1. hydrogen-terminated silicon (111) with one Si-H bond per top-layer atom, etch step (*Si)SiHCl2 + HF(g) + H2O(g) → *SiH + H2O(g) + SiHCl2F(g) (HF breaking the last Si-Si back bond, with H2O as the proton's relay), 1.15 nm² slab model: transition-state theory on HSE06-D3(BJ)//r2SCAN+rVV10 with a CCSD(T) cluster correction (remark: r2SCAN+rVV10 missed its lab check on barriers; a lower path may exist) common logarithm of the rate coefficient in s⁻¹ for crossing the barrier from the adsorbed state at 25 °C -27.5, common logarithm of the rate coefficient in s⁻¹ for crossing the barrier from the adsorbed state at 250 °C -11.2, common logarithm of the rate coefficient in s⁻¹ for crossing the barrier from the adsorbed state at 600 °C -2.6
2. Si(001)-2×1 with Cl termination, reaction GeCl2(g) + Cl* → GeCl3* (insertion in a surface bond) at a surface Ge atom next to Si, lateral cell size 2.36 nm²: transition-state theory on HSE06-D3(BJ)//r2SCAN+rVV10 with a ωB97M-V cluster correction (remark: not checked against measurements) common logarithm of the rate coefficient in s⁻¹ for reaction from the adsorbed state at T = 800 °C 7.6, common logarithm of the rate coefficient in s⁻¹ for reaction from the adsorbed state at T = 1000 °C 8.2
3. α-cristobalite SiO2(101) with 4.9 Q3 silanols (single Si-OH) per nm², reaction O-Hf(NEtMe)3* + O3 → O-Hf(NEtMe)2(NMeCHMe-OOOH)* (oxidant's insertion; following O-H* + Hf(NEtMe)4 → O-Hf(NEtMe)3* + HNEtMe; the grafted Hf is bonded to one O and one OH of the surface), lateral cell area of 1.63 nm²: transition-state theory on r2SCAN+rVV10 (remark: not checked against measurements; a higher saddle may lie on the way; a spin crossing wasn't calculated; an electron probably moves on adsorption; its electronic state is in doubt; one determinant describes ozone poorly; the surface has already gained unpaired spins) log10 of the rate coefficient in s⁻¹ for crossing the barrier out of the adsorbed state at 100 °C 5.9, log10 of the rate coefficient in s⁻¹ for crossing the barrier out of the adsorbed state at 200 °C 7.5, log10 of the rate coefficient in s⁻¹ for crossing the barrier out of the adsorbed state at 300 °C 8.5, log10 of the rate coefficient in s⁻¹ for crossing the barrier out of the adsorbed state at 400 °C 9.2